Simulation summary

an intermediate of the gas-phase ligand exchange Ir(MeCp)(cod) + AlH3 → IrH(cod) + AlH2(MeCp), singlet, with both the old and the new bonds; cod: 1,5-cyclooctadiene by ωB97M-V//ωB97X-D3(BJ) (remark: not checked against measurements) -> relative enthalpy ΔH at 298 K (isolated reactants taken as zero) -66.8 kJ mol⁻¹
post-reactive complex for Si(OCH<sub>3</sub>)<sub>3</sub>(CH<sub>2</sub>CH<sub>2</sub>CH<sub>3</sub>) + HOSiH<sub>2</sub>OSiH<sub>2</sub>OH → Si(OCH<sub>3</sub>)<sub>2</sub>(CH<sub>2</sub>CH<sub>2</sub>CH<sub>3</sub>)(OSiH<sub>2</sub>OSiH<sub>2</sub>OH) + CH<sub>3</sub>OH (gas phase), singlet; path: proton relay through the neighboring OH; second reactant: a molecular model of a pair of neighbouring silanols; surface modeled: silica by ωB97M-V//ωB97X-D3(BJ) (remark: not checked against measurements) -> relative enthalpy ΔH at 298 K (isolated reactants taken as zero) -78.9 kJ mol⁻¹
gas-phase NbF<sub>5</sub> + AlH<sub>3</sub> ligand-exchange product complex before dissociation into NbHF<sub>4</sub> and AlH<sub>2</sub>F, singlet by PBE0-D3(BJ)//ωB97X-D3(BJ) (remark: not checked against measurements) -> relative enthalpy ΔH at 298 K (isolated reactants taken as zero) -142.5 kJ mol⁻¹
gas-phase MoOCl<sub>3</sub>···SiH(CH<sub>3</sub>)<sub>3</sub> adduct formed prior to ligand exchange to MoH(O)Cl<sub>2</sub> and SiCl(CH<sub>3</sub>)<sub>3</sub>, doublet by PW6B95-D3(BJ)//ωB97X-D3(BJ) (remark: not checked against measurements) -> relative enthalpy ΔH at 298 K (isolated reactants taken as zero) -53.6 kJ mol⁻¹
initial adduct of WCl<sub>5</sub> with Si(OH)(CH<sub>3</sub>)(OSiH<sub>3</sub>)<sub>2</sub> in their gas-phase reaction to form W(OSi(CH<sub>3</sub>)(OSiH<sub>3</sub>)<sub>2</sub>)Cl<sub>4</sub> and HCl, doublet; second reactant: a molecular model of a silanol beside a methyl; surface modeled: a low-k organosilicate by PW6B95-D3(BJ)//ωB97X-D3(BJ) (remark: not checked against measurements; strong spin-orbit coupling is left out) -> relative enthalpy ΔH at 298 K (isolated reactants taken as zero) -89.0 kJ mol⁻¹
reactant complex of the gas-phase silylation Ni(tmeda)Cl2 + Si2H6 → Ni(tmeda)(SiH3)Cl + SiH3Cl, triplet; tmeda: tetramethylethylenediamine by ωB97M-V//ωB97X-D3(BJ) (ωB97X-V for some structures) (remark: not checked against measurements) -> relative enthalpy ΔH at 298 K (isolated reactants taken as zero) -25.4 kJ mol⁻¹